First-principles data

loss of one H atom from adsorbed CH3CH2CH2CH3 to the surface, forming CH3CH2CH2CH2* and H*, on Si-terminated Mo3Si(110) by harmonic transition-state theory on r2SCAN+rVV10//rev-vdW-DF2 (remark: the same calculation in rev-vdW-DF2 missed its lab check on barriers; the barrier may be too low, as DFT didn't follow the whole path) → log10 of the rate constant of the forward reaction in s⁻¹ at 200 °C 0.4, log10 of the rate constant of the forward reaction in s⁻¹ at 300 °C 2.4, log10 of the rate constant of the forward reaction in s⁻¹ at 400 °C 3.7, lg(k_rev/s⁻¹) at 300 °C, site-normalised, unit coverages 3.7, common logarithm of the reaction probability per molecule striking the surface from the gas at 300 °C -9.8
amorphous In-Ga-Zn oxide (In:Ga:Zn = 2:1:1), In atom (bonded to 6 O at 2.08 to 2.47 Å), defect-free, quenched sample 3 by r2SCAN with semicore states (remark: such values missed their lab check, which had only other elements; a learned potential made the glass; the sign means little, as η is near 1) → ¹¹⁵In quadrupole coupling C_Q (eQV_zz/h) -245 MHz
the reaction SiBrCl3* → SiCl3* + Br* on Si-terminated tetragonal WSi2(112) by harmonic transition-state theory on r2SCAN+rVV10//rev-vdW-DF2 (remark: the same calculation in rev-vdW-DF2 missed its lab check on barriers) → log10 of the rate constant of the forward reaction in s⁻¹ at 200 °C 7.3, log10 of the rate constant of the forward reaction in s⁻¹ at 300 °C 8.2, log10 of the rate constant of the forward reaction in s⁻¹ at 400 °C 8.8, lg(k_rev/s⁻¹) at 300 °C, site-normalised, unit coverages -7.2, common logarithm of the reaction probability per molecule striking the surface from the gas at 300 °C -4.7
the aqueous cleavage of the Si-N bond of Si(NHSiH3)2F-NHSiH3 (a cluster model of silicon nitride) by water (helped by NH3), 3 further explicit waters, etchant at 1 mol/L, associative path by ωB97M-V/SMD//B3LYP-D4 (remark: this method missed its lab check) → E_elec(PC) rel. to isolated reactants -66.6 kJ mol⁻¹
gas-phase reaction e + CFI2 → CI2 + F⁺ + 2e by ωB97M-V//ωB97X-D3(BJ) (remark: not checked against measurements) → 0 K thermochemical threshold energy 21.81 eV
SiO2(101) (α-cristobalite, single SiOH: 4.9 nm⁻²), N atom (in C2H9N2Si; bonded to H, N and Si) of the adsorbed product of the step O-SiMe2(NMe2)* + N2H4 → O-SiMe2(NHNH2)* + HNMe2 (earlier: SiMe2(NMe2)2 binds at O-H and loses NMe2 as HNMe2), adsorbate coverage of 0.61 per nm² by r2SCAN+rVV10 (remark: the product may have lower forms) → interatomic distance between bonded N and H atoms 1.01 Å, bond length d(N-N) 1.43 Å, interatomic distance between bonded N and Si atoms 1.73 Å, height along the surface normal, measured from the adsorbate-free slab's topmost heavy atom 2.2 Å
gas-phase reaction SiCl3(NEt2) → SiHCl3 + EtN=CHMe by transition-state theory on ωB97M(2)//PBE0-D3(BJ) (remark: not checked against measurements) → log10(k∞/s⁻¹) at 200 °C -19.3, log10(k∞/s⁻¹) at 300 °C -13.6, log10(k∞/s⁻¹) at 400 °C -9.6
a-InGaZnO4 model prepared by cooling at 3 K/ps, Ga atom (bonded to 5 O; 3.41 Å from the defect) at an O vacancy holding one H (charge -1; as H on metal; the missing O was bonded to 1 In, 1 Ga and 1 Zn; nearest metals In at 1.7 Å, Ga at 1.8 Å, Zn at 2.1 Å, Zn at 2.8 Å and Ga at 3.1 Å) by LAK on r2SCAN geometries (remark: such values missed their lab check; a learned potential made the glass; metals trap two of the electrons, and in HSE06 such forms are almost never as stable as charge +1) → NQCC C_Q for Ga-71 -18.6 MHz